DFT results

ordered Sn₀.₂₅Si₀.₇₅O₂ (P2/m, no. 10), fixed GeSi₃O₈ cell by PBE → mean nearest-neighbour distance 1.784 angstrom, average of the 6 shortest interatomic distances from the Sn site 1.991 angstrom
MnP-type CrP (Pnma, no. 62), under biaxial strain of -4.5% in the (100) plane, other dimensions fixed by PBE → mean nearest-neighbour distance 2.264 angstrom, shortest bond length from Cr to its first coordination sphere 2.264 angstrom, longest Cr bond length in the first coordination shell 2.319 angstrom
YScIn₂N₄ (Cm, no. 8), shear strain of +3% between the [001] and [010] directions by r2SCAN → mean nearest-neighbour distance 2.283 angstrom, shortest bond length from In to its first coordination sphere 2.286 angstrom, longest In bond length in the first coordination shell 2.408 angstrom
TiNbS₄, two-dimensional crystal by PBE → mean nearest-neighbour distance 2.464 angstrom, thickness excluding van der Waals radii 3.078 angstrom, unit cell dimension a 3.341 angstrom, cell length b 5.805 angstrom, average of the 6 shortest interatomic distances from the Ti site 2.462 angstrom
Sb₂SeTe₂ (R3̄m, no. 166), fixed Ga₂SeTe₂ cell by PBE+D3(BJ) → mean nearest-neighbour distance 2.835 angstrom, average of the 6 shortest interatomic distances from the Sb site 2.841 angstrom
CdGeSb₂Te₅ (P3m1, no. 156), under biaxial strain of +2% in the (0001) plane, other dimensions fixed by rev-vdW-DF2 → mean nearest-neighbour distance 3.045 angstrom, shortest bond length from Cd to its first coordination sphere 3.058 angstrom, longest Cd bond length in the first coordination shell 3.071 angstrom
NbMoTe4 (P-6m2), -4.5% uniaxial strain along [11-20], other dimensions held by rVV10 → mean nearest-neighbour distance 2.777 angstrom, shortest bond length from Nb to its first coordination sphere 2.805 angstrom, longest Nb bond length in the first coordination shell 2.827 angstrom
Li₂PtCd (F4̄3m, no. 216), fixed Li₂PtGa cell by PBE → mean nearest-neighbour distance 2.629 angstrom, average of the 8 shortest interatomic distances from the Cd site 2.629 angstrom
Mg₂Br₃F, two-dimensional crystal by r2SCAN → mean nearest-neighbour distance 2.474 angstrom, thickness excluding van der Waals radii 3.973 angstrom, unit cell dimension a 3.543 angstrom, cell length b 6.187 angstrom, average of the 4 shortest interatomic distances from the F site 2.364 angstrom
Hf₃Ru₂CoAs₃ (Amm2, no. 38), under biaxial strain of +1.5% in the (001) plane, other dimensions fixed by PBE → mean nearest-neighbour distance 2.559 angstrom, shortest bond length from Ru to its first coordination sphere 2.529 angstrom, longest Ru bond length in the first coordination shell 3.078 angstrom
thiospinel CuIr₂S₄ (Fd3̄m, no. 227), under biaxial strain of -4.5% in the (001) plane, other dimensions fixed by PBE → mean nearest-neighbour distance 2.251 angstrom, shortest bond length from S to its first coordination sphere 2.219 angstrom, longest S bond length in the first coordination shell 2.344 angstrom
LuYAl₂O₆ (P3̄m1, no. 164), fixed LaYAl₂O₆ cell by PBEsol → mean nearest-neighbour distance 1.968 angstrom, average of the 6 shortest interatomic distances from the Lu site 2.276 angstrom
Ce3Ga (Pm-3m), on the lattice of Ce3Al by LDA → mean nearest-neighbour distance 3.192 angstrom, average of the 12 shortest interatomic distances from the Ga site 3.192 angstrom
rocksalt YbS (Fm3̄m, no. 225) by PBE (remark: doubtful) → mean nearest-neighbour distance 2.826 angstrom, unit cell dimension a 5.651 angstrom, average of the 6 shortest interatomic distances from the S site 2.826 angstrom; vs measured: a = 5.677 Å
Al2PAs (P3m1), +1.2% shear strain between [1-100] and [0001] by PBEsol → mean nearest-neighbour distance 2.394 angstrom, shortest bond length from As to its first coordination sphere 2.429 angstrom, longest As bond length in the first coordination shell 2.463 angstrom
ReMoO₆ (P4mm, no. 99) by PBEsol (remark: doubtful) → mean nearest-neighbour distance 1.841 angstrom, average of the 5 shortest interatomic distances from the Re site 1.863 angstrom
CdHg₂Te₃ (C2, no. 5), uniaxial [100] strain of +3%, laterally clamped by PBE → mean nearest-neighbour distance 2.741 angstrom, shortest bond length from Te to its first coordination sphere 2.715 angstrom, longest Te bond length in the first coordination shell 2.983 angstrom
Li₁₆Nb₂N₈O (R3̄, no. 148), under biaxial strain of +1.5% in the (112̄0) plane, other dimensions fixed by PBE → mean nearest-neighbour distance 2.024 angstrom, shortest bond length from O to its first coordination sphere 1.980 angstrom, longest O bond length in the first coordination shell 2.074 angstrom
ordered Cd₀.₅Zn₀.₅S (C2/m, no. 12), fixed CuZnS₂ cell by PBEsol → mean nearest-neighbour distance 2.272 angstrom, average of the 4 shortest interatomic distances from the Cd site 2.415 angstrom
BP (F4̄3m, no. 216), fixed BAs cell by PBE → mean nearest-neighbour distance 2.087 angstrom, average of the 4 shortest interatomic distances from the P site 2.087 angstrom
CoGeO₃ (C2/c, no. 15), ISPIN = 1 by r2SCAN (remark: doubtful: two programs disagree under PBEsol) → mean nearest-neighbour distance 1.822 angstrom
TaSe2, sheet by PBEsol → mean nearest-neighbour distance 2.585 angstrom, thickness excluding van der Waals radii 3.314 angstrom, unit cell dimension a 3.437 angstrom, average of the 6 shortest interatomic distances from the Ta site 2.585 angstrom
ordered Ge₀.₂₅Si₀.₇₅O₂ (Cmmm, no. 65), under biaxial strain of +1.6% in the (001) plane, other dimensions fixed by PBEsol → mean nearest-neighbour distance 1.788 angstrom, shortest bond length from Si to its first coordination sphere 1.771 angstrom, longest Si bond length in the first coordination shell 1.888 angstrom
SrPbY₄O₈ (Amm2, no. 38), fixed SrPbLa₄O₈ cell by PBE → mean nearest-neighbour distance 2.329 angstrom, average of the 6 shortest interatomic distances from the Y site 2.402 angstrom
Pt₂Pd₂GeSi₃ (Pm, no. 6), under biaxial strain of +2% in the (001) plane, other dimensions fixed by PBEsol → mean nearest-neighbour distance 2.454 angstrom, shortest bond length from Pt to its first coordination sphere 2.432 angstrom, longest Pt bond length in the first coordination shell 3.043 angstrom
Al2B4N3As3 (Amm2), on the lattice of Al2B4N3P3 by r2SCAN+rVV10 → mean nearest-neighbour distance 1.655 angstrom, average distance from the As site to the atoms in its nearest-neighbour shell 1.873 angstrom
CdCl₂ (R3̄m, no. 166), shear strain of +1.5% between the [0001] and [11̄00] directions by PBE+D3(BJ) → mean nearest-neighbour distance 2.652 angstrom, shortest bond length from Cd to its first coordination sphere 2.652 angstrom, longest Cd bond length in the first coordination shell 2.656 angstrom
rutile-type CoF₂, shear strain of +6.75% between the [100] and [001] directions by PBEsol → mean nearest-neighbour distance 1.978 angstrom, shortest bond length from Co to its first coordination sphere 1.978 angstrom, longest Co bond length in the first coordination shell 2.072 angstrom
orthorhombic ZnGeN2 (Pna21), +2.4% biaxial strain in the (001) plane, other dimensions held by PBE → mean nearest-neighbour distance 1.949 angstrom, shortest bond length from Zn to its first coordination sphere 2.089 angstrom, longest Zn bond length in the first coordination shell 2.126 angstrom
V₂Nb (P3̄m1, no. 164), fixed Ti₂Nb cell by PBE → mean nearest-neighbour distance 2.798 angstrom, average of the 12 shortest interatomic distances from the V site 2.873 angstrom
RhAl (Pm-3m), on the lattice of RhIn by PBE → mean nearest-neighbour distance 2.804 angstrom, average of the 8 shortest interatomic distances from the Al site 2.804 angstrom
LaScNb₂O₈ (C2, no. 5), fixed LaYNb₂O₈ cell by PBE → mean nearest-neighbour distance 1.973 angstrom, average of the 8 shortest interatomic distances from the Sc site 2.362 angstrom